## Y$_2$Se$_2$Te (Immm)
HSE12 results
computed bandgap energy: 2.48 eV